{"formula": "magnesium zinc oxide MgZnO2", "sg": "Cmmm, no. 65", "case": "under 4.5 GPa", "xc": "DFT (PBEsol)", "remark": "without LO-TO splitting", "highest zone-center phonon [cm⁻¹]": 634}
{"formula": "Na6H4IBr", "sg": "C2/m, no. 12", "xc": "PET-OMat-S (machine-learned potential)", "shear modulus (Hill average) [GPa]": 8.71, "Young's modulus (Hill average) [GPa]": 22.39, "Poisson's ratio (Hill average)": 0.284, "longitudinal speed of sound in a polycrystal [km/s]": 3.495, "transverse speed of sound in a polycrystal [km/s]": 1.918, "elastic Debye temperature [K]": 233.1}
{"formula": "InAl2NSb2", "sg": "Cm, no. 8", "xc": "r2SCAN meta-GGA", "density of states within about 0.2 eV of the Fermi level [states/eV per atom]": 0.224}
{"formula": "intermetallic CdRh2Sn", "sg": "Fm-3m, no. 225", "xc": "PET-OMAD-S (machine-learned potential)", "volume [Å³ per atom]": 16.0}